First-principles data

According to r2SCAN meta-GGA, the recoil ejection of SiF from the surface of initially bare Si(100), with buckled dimers (p(2×2)), then modified (added F: 6.8 per nm²) (kick along the outward normal to the group SiF as a whole, which has 3 Si-Si bonds to the surface and whose Si lies 1.51 Å below the highest atom, 1.18 nm² cell at 0 K) has a mean length of its Si-Si bonds to the surface (before the kick) of 2.37 Å, a Si-F bond length within the group (before the kick) of 1.61 Å and a sum of Bader charges over the group's atoms prior to recoil of -0.03 e.